HSE06 run on G-phase MnAl₁₂ finished: DOS near EF (about ±0.4 eV) = 0.226 states/eV per atom
MS1 run on C7 Hf2 Nb2 Ta3 [R3̄m], Zr substituting for Ta (Zr_Ta) (site 1 of 2), doped with 16.7% zirconium finished: DOS near EF (about ±0.4 eV) = 0.275 states/eV per atom
PBEsol run on Co2 P1 Si1 Y1 [I4mm], Ni substituting for Co (Ni_Co), substituted fraction x = 1/10 finished: DOS near EF (about ±0.4 eV) = 0.646 states/eV per atom, near-EF spin polarization = 9.24 %, total magnetic moment per cell = 3.678 Bohr magnetons, maximum local spin moment = 0.430 Bohr magnetons
LDA run on tetragonal GeP [I4mm], neutral H interstitial, 32-atom cell finished: DOS near EF (about ±0.4 eV) = 0.255 states/eV per atom
LDA run on Mo7 N4 W1 [Pmm2], neutral vacant Mo site (Va_Mo) (site 6 of 7), 24-atom supercell finished: DOS near EF (about ±0.4 eV) = 0.558 states/eV per atom
optPBE-vdW run on Al2 W1 Zn1 [I4/mmm], Ga substituting for Al (Ga_Al), substituted fraction x = 1/18 finished: DOS near EF (about ±0.4 eV) = 0.109 states/eV per atom
LDA run on Ag1 Y5 Zn2 [Fmmm], neutral Zn antisite on the Ag site (Zn_Ag), 32-atom supercell finished: DOS near EF (about ±0.4 eV) = 1.204 states/eV per atom
PBEsol run on Ag5 Al1 [P4/mmm], neutral Al antisite on the Ag site (Al_Ag) (site 3 of 3), 24-atom supercell finished: DOS near EF (about ±0.4 eV) = 0.256 states/eV per atom
r2SCAN run on PbO2 [Pnma], Cd substituting for Pb, 6.25% Cd finished: DOS near EF (about ±0.4 eV) = 0.684 states/eV per atom
MS0 run on Mg1 Os2 Ti1 [Cmmm] finished: DOS near EF (about ±0.4 eV) = 0.907 states/eV per atom
r2SCAN run on Au3 Ga5 La2 [P4̄m2] finished: DOS near EF (about ±0.4 eV) = 0.436 states/eV per atom
rev-vdW-DF2 run on Hf1 Nb6 Ta1 [Amm2] finished: DOS near EF (about ±0.4 eV) = 1.390 states/eV per atom
r2SCAN+rVV10 run on Ca1 Co4 P2 [P4₂/mnm] (remark: doubtful: a missing or small moment may come from starting with too little spin, or none) finished: DOS near EF (about ±0.4 eV) = 0.829 states/eV per atom
LDA+SOC run on Bi1 Cu2 Ge1 Hf2 Sb1 Si1 [I2₁2₁2₁] finished: DOS near EF (about ±0.4 eV) = 0.266 states/eV per atom
PBEsol run on F6 Mg1 Na1 Rb2 [I4/mmm], Ba substituting for Rb (Ba_Rb), substituted fraction x = 1/6 finished: DOS near EF (about ±0.4 eV) = 1.324 states/eV per atom
r2SCAN run on NbRhPtCu [I-4m2] finished: DOS near EF (about ±0.4 eV) = 0.406 states/eV per atom
MS0 run on B2 Ge1 Rh5 Sc2 [P4/mbm] finished: DOS near EF (about ±0.4 eV) = 0.238 states/eV per atom
mBEEF run on A15 Ta₃Sn finished: DOS near EF (about ±0.4 eV) = 0.988 states/eV per atom
r2SCAN-L run on Al1 La1 Pt1 Si2 [I4mm], neutral Al antisite on the La site (Al_La), 45-atom supercell finished: DOS near EF (about ±0.4 eV) = 0.360 states/eV per atom
optB88-vdW run on B2 Ca1 Rh2 [Fddd], neutral vacant Ca site (Va_Ca), 30-atom supercell finished: DOS near EF (about ±0.4 eV) = 0.224 states/eV per atom
r2SCAN run on V4Cu3Ni [Fmm2] finished: DOS near EF (about ±0.4 eV) = 0.904 states/eV per atom
r2SCAN run on B1 Ni6 Si2 [P31m], neutral Ni antisite on the Si site (Ni_Si), 27-atom supercell finished: DOS near EF (about ±0.4 eV) = 0.628 states/eV per atom
rVV10 run on S1 Se1 Te2 Zr2 [Cm] finished: DOS near EF (about ±0.4 eV) = 0.225 states/eV per atom, G_Hill = 18.35 GPa, Young's modulus (Voigt–Reuss–Hill average) = 45.72 GPa, highest Gamma-point phonon wavenumber of the calculated cell = 286.5 cm⁻¹, mixing energy relative to Zr₂SeTe₃ and Zr₂SeS₃ in the Pm structure = 2.099 meV/atom, Poisson's ratio (Hill) = 0.246
PBEsol run on As2 Hf3 Sb2 Zr1 [P3m1], neutral vacant Hf site (Va_Hf) (site 3 of 3), 32-atom supercell finished: DOS near EF (about ±0.4 eV) = 0.429 states/eV per atom
rev-vdW-DF2 run on Nb1 S3 Te1 W1 [Pm] finished: DOS near EF (about ±0.4 eV) = 0.489 states/eV per atom
r2SCAN+SOC run on Hf2 N3 Zr2 [P1̄], neutral vacant Zr site (Va_Zr), 28-atom supercell finished: DOS near EF (about ±0.4 eV) = 0.332 states/eV per atom
r2SCAN+SOC run on In1 N2 Zr1 [P4/nmm] finished: DOS near EF (about ±0.4 eV) = 0.169 states/eV per atom
r2SCAN run on Ta2AgAl3 [P63/mmc] finished: DOS near EF (about ±0.4 eV) = 0.262 states/eV per atom
HSE06 run on CaMo2Ge2C [P4/mmm], S substituting for C, 1 in 4 finished: DOS near EF (about ±0.4 eV) = 0.331 states/eV per atom
v2-sregTM run on Al4 Fe3 Pt1 [P4/mmm], neutral Pt antisite on the Fe site (Pt_Fe) (site 2 of 3), 32-atom supercell finished: DOS near EF (about ±0.4 eV) = 0.718 states/eV per atom, near-EF spin polarization = -19.49 %, maximum local spin moment = 0.875 Bohr magnetons
HSE06 run on ScPt2Zn [I-4m2] finished: DOS near EF (about ±0.4 eV) = 0.266 states/eV per atom
HSE12s run on Ca2 Ga1 Ni3 Si4 [C222], Pd substituting for Ni (Pd_Ni) (4-fold site), substituted fraction x = 1/9 finished: DOS near EF (about ±0.4 eV) = 0.288 states/eV per atom